transition-state theory on rev-vdW-DF2//r2SCAN+rVV10 predicts that the reaction CH3* + H* → CH4(g) (recombinative desorption) at facing atoms of two dimer rows (Ge-CH3 and Ge-H) on Si(001)-(2×1) with no spectator adsorbates around the reaction site (slab model with a 2.36 nm² lateral cell) (remark: r2SCAN+rVV10 missed its lab check on barriers; a bare dimer is flat rather than buckled in some state; a state with two lone dangling bonds may have a lower, spin-polarized form) has a log10 of the rate coefficient for crossing the barrier, in s⁻¹, at 400 °C of -1.2, a log10 of the rate coefficient for crossing the barrier, in s⁻¹, at 600 °C of 2.1, a log10 of the rate coefficient for crossing the barrier, in s⁻¹, at 800 °C of 4.2 and a log10 of the rate coefficient for crossing the barrier, in s⁻¹, at 1000 °C of 5.6.
transition-state theory on rev-vdW-DF2//r2SCAN+rVV10 gives the reaction Te (adatom) + As (top layer) → Te (top layer) + As (adatom) (an adatom's exchange into the top layer) on clean (110)-oriented InAs surface (slab model with a 1.57 nm² lateral cell) (remark: not checked against measurements; this method's largest rise lies between other states) a log10 of the rate coefficient for crossing the barrier, in s⁻¹, at 400 °C of 8.5, a log10 of the rate coefficient for crossing the barrier, in s⁻¹, at 550 °C of 9.3 and a log10 of the rate coefficient for crossing the barrier, in s⁻¹, at 700 °C of 9.8.
transition-state theory on r2SCAN+rVV10 gives the reaction H2S → SH* + H* (dissociative adsorption) on GaAs(110) surface, no adsorbates or surface termination groups (slab model with a 1.35 nm² lateral cell) (remark: this method missed its lab check on barriers) a log k (base 10, s⁻¹) referenced to the adsorbed state, T = 400 °C of 6.1.
transition-state theory on HSE06-D3(BJ)//r2SCAN+rVV10 predicts that the etch step (*O)3Si(NH2) + HCl(g) → (*O)2SiCl(NH2) + *OH (HCl breaking the Si-O back bond) on SiO$_2$(101) surface in the α-cristobalite phase with a silanol number of 4.9 OH/nm² (single silanols) (simulation box with 1.63 nm² in-plane area) (remark: r2SCAN+rVV10 missed its lab check on barriers; a higher saddle may lie on the way; a proton is already shared or passed in the adsorbed state) has a decadic logarithm of the barrier-crossing rate constant in s⁻¹ from the adsorbed state at 25 °C of -20.4, a decadic logarithm of the barrier-crossing rate constant in s⁻¹ from the adsorbed state at 250 °C of -6.2 and a decadic logarithm of the barrier-crossing rate constant in s⁻¹ from the adsorbed state at 600 °C of 1.5.